Calculated properties

* pair of neutral B and Zr atoms in vacuum, lowest electronic state found: scalar-relativistic r²SCAN HOMO level at 1.5 Å separation -3.82 eV, HOMO level at 1.6 Å separation -3.66 eV, HOMO level at 1.8 Å separation -4.22 eV
* uncoated Cu2O(111) substrate, ordered monolayer of the carboxylic acid C12H22O2 (R-COOH → RCOO* + H*, R = undec-10-enyl, H* on a surface anion), 4.84 molecules per nm², 3 per cell: optB88-vdW on rev-vdW-DF2 geometries (remark: not checked against measurements; a non-stoichiometric surface may be more stable; not every molecule is bonded to the surface; protons moved, so the layer isn't quite the equation's product; includes a rearrangement of the surface) energy of reaction per attached molecule starting from the unfunctionalised substrate and the gas (negative if downhill) -2.57 eV
* thin melt-quenched TaN liner on MnP-type NiSi(010), layer of 44 atoms per nm², mean of 2 samples, 114 Å² surface cell: PBEsol + Boltzmann transport (remark: the same calculation in r2SCAN missed its lab check on pure metals; a learned potential made the layer) 1 - p (0 for a specular surface) 0.919, Δρ·d per surface, thick-film limit, averaged over current directions 19.98 μΩ cm nm, (ρ − ρ_bulk)·d per surface of a thick film, current parallel to [100] 15.18 μΩ cm nm, (ρ − ρ_bulk)·d per surface of a thick film, current parallel to [001] 24.78 μΩ cm nm
* a-In-Zn-O (In:Zn = 1:1) containing an H_i defect, mean over sites: HISS (remark: a learned potential made the glass; not checked against measurements) minimum one-hop energy barrier, proton to another O atom, q = +1 0.77 eV
* AlN(10-10) fully covered by NH2 on the top Al sites and H on the top N sites, one per site, reaction N-H* + AlBr3 → N-AlBr2* + HBr (first ligand exchange), 0.93 nm² cell: r²SCAN+rVV10 (remark: not checked against measurements) ΔE_ads before reaction (negative if bound) -2.42 eV, energy change on going from the separated reactants to the separated products -1.08 eV, ΔE_rxn from the separated reactants to the separated products, at the most favourable site found -1.55 eV, reaction energy to the adsorbed product state, referenced to the separated reactants, before desorption -2.51 eV, desorption energy of the gas-phase product 1.44 eV
* TiN(111) capped by 1 ML O in the next-layer N positions, with one in three O bearing H, reaction O-H* + SiMe3(NMe2) → O-SiMe3* + HNMe2 (SiMe3(NMe2) = (dimethylamino)trimethylsilane), 0.93 nm² cell: r²SCAN+rVV10 (remark: not checked against measurements) reaction energy to the adsorbed products, relative to the separated reactants -0.96 eV, ΔEr for non-interacting reactants going to non-interacting products -0.77 eV, E_des of the gaseous product 0.19 eV
* reaction VOCl3(g) → VOCl2(g) + Cl(g): PBE0-D3(BJ)//ωB97X-D3(BJ) (remark: not checked against measurements) bond dissociation energy D_0 3.22 eV
* product complex of the gas-phase ligand exchange TiCpCl3 + BH3 → TiHCpCl2 + BH2Cl, singlet: PW6B95-D3(BJ)//ωB97X-D3(BJ) (remark: not checked against measurements) H(298 K) − ΣH(free reactants, 298 K) -70.7 kJ/mol
* aqueous cleavage of the Ti-N bond of Ti(OH)3-NH2 (a cluster model of the oxidised surface of a nitride of Ti) by HO2⁻ (keeping its O-O bond), 3 further explicit waters, etchant at 1 mol/L, a path on which the metal first binds the new group: ωB97M-V/C-PCM//B3LYP-D4 (remark: this method missed its lab check; includes the metal's uptake of water; the metal may hold too few waters) Gibbs free energy of the reactant complex relative to the separated reactants at 25 °C -51.2 kJ/mol, Gibbs free energy change at 25 °C from the separated reactants to transition state 1 (Ti-O bond-forming step) -1.5 kJ/mol, Gibbs free energy of the intermediate (bond intact, new non-water ligand on the metal) relative to the separated reactants at 25 °C -55.7 kJ/mol, free energy of the second transition state (Ti–N bond breaking) relative to the isolated reactants at 25 °C -40.3 kJ/mol, free energy of the product complex with respect to the isolated reactants at 25 °C -67.2 kJ/mol
* Al8Mo3 (C2/m, No. 12), off-center substitutional N at the Mo site, the 2a Mo site, cell with β = 101°: RPBE + defect scattering theory (remark: not checked against measurements; only the initial slope, as a whole at.% may add far less; may not be converged with the cell's size; a host atom left its site as it relaxed) orientationally averaged specific residual resistivity (dilute limit) 2540 μΩ cm per at.%
* splitting of SiH2CH2CHCH2* into CH2CHCH2* and SiH2* on the CoSi2(111) surface with silicon as the outermost layer: RPBE//rev-vdW-DF2 intrinsic activation energy of the surface step, from the adsorbed reactant 0.22 eV
* Pd(001)/P4mm-BaTiO3(001)/Pd(001) junction in short circuit, 17 cation planes thick, ending in BaO, fcc Pd strained to fit the film, abrupt single-domain model, at the interface that the polarization points toward: r²SCAN+rVV10 (remark: not checked against measurements) distance between the film's outermost cation plane and the first electrode plane 2.89 Å, buckling of the first electrode layer 0.15 Å, electrode Bader charge (half nearest the interface) -1.29 e/nm², average net Bader charge of the outermost O in the film -1.24 e, max. height of film O above the film's terminating cation layer -0.11 Å
* 1st intermediate of aq. Si-O cleavage by H3PO4 (SiF3-OSi(OH)3, cluster model for SiO2), 3 further explicit waters, etchant at 1 mol/L, associative path; at this point: adduct: ωB97M-V/SMD//B3LYP-D4 Si-O WBO (bond to leaving group) 0.69, IAO-derived charge of the silicon center 2.02 e, net atomic charge of the leaving O from IAO population analysis -1.03 e
* Si (Fd-3m, No. 227), Sb_Si at the ESF on the (111) plane, charge +1: HSE06 on r²SCAN geometries (VASP) (remark: not checked against measurements) segregation energy at the site closest to the fault plane (negative = bound) 0.000 eV, segregation energy at the lowest-energy site near the fault (negative = bound) -0.045 eV
* amorphous TiO2 with 4.1 OH per nm², reaction C2H3O2* + H2O → AcOH + OH* at a full inhibitor layer of acetic acid (bound by AcOH + OH* → C2H3O2* + H2O; 4.1 per nm²), 1.46 nm² cell: r²SCAN+rVV10 (remark: one patch of a glass that a learned potential made) minimum possible magnitude of the transition state's imaginary frequency 162 cm^-1, zero-point correction to the activation energy measured from the separated reactants 0.02 eV
* Ru(0001), with a quarter layer of O in hcp hollows (2×2), band of the symmetric Ru-O stretch of O bonded to three Ru (mixed with the motion of the slab's own bonds; 4 modes per cell), 1.0 nm² cell: DFT-PBEsol (remark: not checked against measurements) infrared intensity per cell for polarization perpendicular to the surface 12 km/mol
* t-phase (P42/nmc) ZrO2 with an uncompensated O-vacancy concentration of 1.56% of O sites, clamped to the polar phase's (111) plane at +2% biaxial strain, in its own lowest orientation, Zr32O63 cell: r²SCAN+rVV10 volume/cation 34.21 Å³, σin-plane, mean (+ tensile, − compressive) 4.3 GPa
* monoclinic HfO2 (P2_1/c, No. 14), substitutional iridium on the hafnium site, charge -3, atom: Ir with 4 O at 2.01 to 2.08 Å and 1 Hf at 2.66 Å, part of the defect: r²SCAN ΔSCF (remark: such values missed their lab check, which had only other elements; the frozen core may make Ir's shifts too large) Ir 4f core-level binding energy shift relative to substitutional Ir on the Hf site in charge state -1 -2.58 eV, Ir 4f initial-state CLS vs. Ir_Hf (q = -1) -2.20 eV, Ir 4f XPS shift due to final-state effects (referenced to iridium substituting for hafnium in the -1 charge state) -0.38 eV
* clean Si(001)-(2×1), reaction BH3(g) → BH2* + H* (dissociative adsorption; BH2 goes to the As atom and H to the Si atom) at the two atoms of one dimer (bare Si and bare As), 2.36 nm² cell: transition-state theory on r²SCAN+rVV10 (remark: this method missed its lab check on barriers; a barrierless path may exist; a higher saddle may lie on the way; the adsorbed state is at another site; the saddle may be that of another motion) log10 k (s⁻¹) for barrier crossing from the adsorbed state, 400 °C 3.6, log10 k (s⁻¹) for barrier crossing from the adsorbed state, 600 °C 5.8, log10 k (s⁻¹) for barrier crossing from the adsorbed state, 800 °C 7.2, log10 k (s⁻¹) for barrier crossing from the adsorbed state, 1000 °C 8.1
* the aqueous oxidation of the Ge-Ge bond of GeH(GeH3)F-GeH3 (a cluster model of germanium) by peracetic acid, 3 further explicit waters, etchant at 1 mol/L, multistep oxidation: LC-ωPBE-D3(BJ)/SMD//B3LYP-D4 (remark: this method missed its lab check; in ωB97M-V/SMD it lies below a neighboring minimum, so is no barrier from that side) free energy of TS1 with respect to the isolated reactants at 25 °C (Ge–O formation with 2 H transfers) 57.6 kJ/mol
* unsupported (010) nanosheet comprising 2 cationic layers of antipolar Pbca-Hf0.5Zr0.5O2, indexed on a 10.0 × 5.2 × 5.1 Å cell, Hf and Zr in alternate planes, bare: r²SCAN+rVV10 (remark: not checked against measurements) energy of the parent bulk crystal relative to the bulk monoclinic (P21/c) phase 21.6 meV per cation
* InGaZnO4 (P2/m, No. 10), vacancy–vacancy defect pair (Vac_O–Vac_In), Ga and Zn ordered in rows, charge 0, spin 1/2, on the In site with 6 O at a mean 2.19 Å and the O site with 3 In and 1 Zn at a mean 2.12 Å, about Cs symmetry, nucleus: In with 6 O at 2.15 to 2.21 Å, 3.82 Å from the atom with the most spin: DD-PBE0 on HSE06 geometries (remark: the isotropic part lacks core polarization) Fermi contact hyperfine parameter a of ¹¹⁵In -2.10 MHz, ¹¹⁵In dipolar hyperfine coupling T (A∥ = A_iso + 2T) 0.39 MHz
* ZB InP, substitutional tellurium on the phosphorus site, charge +1: DFT-PBEsol Te self-force constant (same in all directions) 7.2 eV/Å²
* gaseous RuOF3⁺, triplet, cation of: trifluorooxoruthenium: PBE0-D3(BJ)//ωB97X-D3(BJ) (remark: the singlet is spin-contaminated, so the true gap is probably about twice this) electronic energy difference (singlet minus triplet) 0.26 eV